DFT results

Q: What does PBEsol at r2SCAN's lattice give for bismuth at a substitutional site adjacent to a nitrogen interstitial defect in diamond cubic Si (Fd-3m) (charge 0, Cs symmetry, local vibrational mode: the 3rd highest of 3, mostly of atoms other than the defect's N)?
A: The harmonic wavenumber (64-site cell, one k-point) is 566 cm-1.

Task: estimate the PBEsol result for the band of the torsion of OH bonded to Si (mixed with the bend of OH bonded to Hf and Si; one mode per cell) at the reacting site before the step O-H* + (O)2HfCl2* → (O)3HfCl* + HCl (earlier: HfCl4 binds at O-H and loses Cl as HCl, then the grafted group loses Cl as HCl to another O-H) on a-SiO2 (4.1 OH/nm²) (1.5 nm² per periodic cell) (remark: such values missed their lab check in r2SCAN+rVV10; one small patch, and a learned potential made the glass).
Answer: harmonic wavenumber 509 cm-1

Q: What does PBEsol give for the band of the bend of OH bonded to two Al and Mo (2 modes per cell) at the reacting site after the step O-H* + O-MoF5* → (O)2MoF4* + HF (earlier: MoF6 binds at O-H and loses F as HF) on (0001)-oriented α-Al2O3 with a hydroxylated surface (15.3 bridging OH sites/nm²) (1.4 nm² per periodic cell) (remark: such values missed their lab check in r2SCAN+rVV10; the product may have lower forms; less sure, as it couples to atoms that were held)?
A: The harmonic wavenumber (intensity-weighted mean) is 676 cm-1.

Task: estimate the PBEsol result for the band of the umbrella of CH3 bonded to N (6 modes per cell) at the reacting site after the step N-H* + Hf(NMe2)4 → N-Hf(NMe2)3* + HNMe2 on β-Si3N4(0001) with surface densities of 6.0 nm⁻² for NH2 and 6.0 nm⁻² for NH (1.5 nm² per periodic cell) (remark: such values missed their lab check in r2SCAN+rVV10; the product may have lower forms).
Answer: harmonic wavenumber (intensity-weighted mean) 1369 cm-1